DFT results

With HSE06 hybrid DFT, we obtain for TiIBr (space group Pmn21) a theoretical energy band gap of 2.55 eV. Calculations on Ir₂Zn₆Ga (space group C2/m) with r2SCAN meta-GGA yield a theoretical energy band gap of 0.00 eV. With HSE06 hybrid DFT, we obtain for Cs₂LiMnCl₆ (space group C2/m) a theoretical energy band gap of 1.62 eV. With HSE06 hybrid DFT, we obtain for Ba₂CrH₇ (space group C2/c) a theoretical energy band gap of 4.21 eV. Calculations on Cs₃PaNp₂S₆ (space group C2/m) with r2SCAN+rVV10 yield a theoretical energy band gap of 0.00 eV. Calculations on C₁₂H₁₀Cl₂N₂S₂ (space group P2₁/c) with r2SCAN+rVV10 yield a theoretical energy band gap of 2.82 eV. Calculations on Cs3BaPb2F9 (space group P-3m1) with HSE06 hybrid DFT yield a theoretical energy band gap of 5.07 eV. With HSE06 hybrid DFT, we obtain for Li₂Pd₄HgPb (space group R-3m) a theoretical energy band gap of 0.00 eV.